First-principles data

We ran r2SCAN+rVV10 on wurtzite GaN with Zn on 25% of the cation sites and Hf on 25% of the cation sites (stress-free, one quasi-random Ga24Zn12Hf12N48 cell) (remark: this method missed its lab check) and found that its ε$_{xx}$^∞ (x ⊥ c) is 6.11 and its ion-clamped dielectric constant parallel to c is 6.29.

We ran r2SCAN (VASP) on Sn on Ag's site at the intrinsic stacking fault on (111) in Ag (space group Fm-3m) (relative to its site in the bulk) (remark: not checked against measurements) and found that its relative energy of the site with local hexagonal stacking at a distance of 1.2 Å from the middle of the fault is -0.037 eV, its segregation energy in a cubic-stacked layer 3.6 Å from the fault centre is -0.011 eV, its segregation energy in a cubic-stacked layer 5.9 Å from the fault centre is -0.002 eV and its segregation energy in a cubic-stacked layer 10.7 Å from the fault centre is -0.001 eV.

When Cu3Al (space group Pmmn) (0.2 at.% excess Cu, with the a axis shorter than b) is calculated with RPBE + transition-state theory with r2SCAN vibrations (remark: the same calculation in r2SCAN missed its lab check on diffusion in compounds; leaves out a mechanism that could be faster; a lower path may exist), the local Arrhenius slope at 300 °C, as an activation energy, of the net-transport (not tracer) diffusivity of Cu in the a direction is 1.68 eV, the lg D of Cu parallel to a at 100 °C, mass-transport diffusivity rather than tracer diffusivity, D in cm² s⁻¹ is -23.8, the lg D of Cu parallel to a at 300 °C, mass-transport diffusivity rather than tracer diffusivity, D in cm² s⁻¹ is -15.8 and the lg D of Cu parallel to a at 400 °C, mass-transport diffusivity rather than tracer diffusivity, D in cm² s⁻¹ is -13.6.

When cubic LaBi (space group Fm-3m) is calculated with r2SCAN + Boltzmann transport with electron-phonon scattering (remark: this method missed its lab check; without dispersion, so weakly bound layers or chains may lie too far apart; its Fermi surface is small, so slight doping could change this greatly; may not be converged), the ρ$_{ph}$(295 K) is 114 μΩ·cm and the electron mean free path λ at 295 K, from the ρλ product and the phonon-limited resistivity is 24.2 nm.

We ran ωB97X-D3(BJ) on the gas-phase silylation reaction RuF5 + Si2H6 → Ru(SiH3)F4 + SiH3F and found that its distance between the Ru and F atoms of the reacting bond in the first reactant is 1.83 Å, its Mayer bond order of the reacting Ru-F bond in the first reactant is 0.89, its Hirshfeld charge of Ru in the first reactant is 1.02 e, its length of the Si-Si bond of the second reactant that undergoes reaction is 2.33 Å, its Mayer bond index of the reacting Si–Si bond of the second reactant is 0.95 and its Hirshfeld stockholder charge on the Si atom where the second reactant reacts is 0.2 e.

When the etch step (*Ge)(*Si)(*SiH)SiF + HF(g) → (*Ge)(*Si)SiF2 + *SiH2 (HF breaking the Si-Si dimer bond; Ge in place of one of the site's Si neighbours) on Si(100)-(2×1) passivated with one H per dimer atom (two per dimer) (surface area of 1.18 nm² per cell) is calculated with transition-state theory on HSE06-D3(BJ)//r2SCAN+rVV10 (remark: r2SCAN+rVV10 missed its lab check on barriers), the log10 of the rate per vacant site in s⁻¹ for barrier crossing from the gas phase, 1 Torr and 25 °C is -17.0, the log10 of the rate per vacant site in s⁻¹ for barrier crossing from the gas phase, 1 Torr and 250 °C is -8.3, the log10 of the rate per vacant site in s⁻¹ for barrier crossing from the gas phase, 1 Torr and 600 °C is -3.6, the log10 k$_{ads}$→TS (s⁻¹) at 25 °C, adsorbed state as reactant is -12.3, the log10 k$_{ads}$→TS (s⁻¹) at 250 °C, adsorbed state as reactant is -1.7 and the log10 k$_{ads}$→TS (s⁻¹) at 600 °C, adsorbed state as reactant is 4.0.

We ran ωB97X-D3(BJ) on gaseous ZrI2⁺ (doublet, cation of: zirconium diiodide) and found that its Hirshfeld atomic charge of Zr is 0.82 e, its Hirshfeld (stockholder) charge of each I atom is 0.09 e, its Hirshfeld spin population on the Zr atom is 1.00 and its integrated spin density on each I atom (Hirshfeld partitioning) is 0.00.

We ran DD-r2SCAN on a cadmium dopant on a hafnium site in monoclinic HfO$_2$ (space group P2$_1$/c) (lowest-energy configuration for each charge state) (remark: not checked against measurements) and found that its Ω$_{rel}$ for q = -2 with E$_F$ at the valence-band maximum is 9.2 Å³, its ΔV$_{rel}$ (q = -2, E$_F$ = E$_C$) is 6.7 Å³, its ∂E^f/∂ε$_{biax}$, (001) plane, tensile ε > 0, q = -2, E$_F$ = VBM is -194 meV/% and its strain derivative of the defect formation energy under uniaxial tension along [100], charge state -2, Fermi level at the VBM is -127 meV/%.

We ran r2SCAN meta-GGA on Fe on Si's site in beta-Si3N4 (space group P63/m) (net spin 4 μB at charge 0 and 5 μB at charge -1) (remark: the spin is unsure; may be a broken-symmetry spin state; such energies were too low in their lab check) and found that its E$_{em}$ for electron capture at q = 0 (vertical, if radiative) is 3.78 eV and its vertical photoionisation energy for hole release from charge state 0 is 1.21 eV.

We ran HSE06+rVV10 on r2SCAN+rVV10 geometries on Pt/GaS monolayer with one upper-face S monovacancy (one Pt atom, no substrate) (remark: not checked against measurements; the path crosses beside the opening; a trap on the path costs more to leave) and found that its through-layer migration barrier for an atom landing on the upper face, relative to its landing site is 3.65 eV and its crossing barrier from the lower face to the upper face, with the landed adatom as initial state is 0.79 eV.

We ran RPBE on the Σ9 (111)/(-1-15)[1-10] asymmetric tilt grain boundary in CsCl-type IrAl (remark: not checked against measurements) and found that its grain boundary formation energy is 1.330 J/m².

We ran PBE0-D3(BJ)//ωB97X-D3(BJ) on the gas-phase dissociative electron attachment e⁻ + ZnCl(NEt2) → Zn(NEt2) + Cl⁻ (remark: not checked against measurements) and found that its thermochemical threshold at 0 K is 1.09 eV.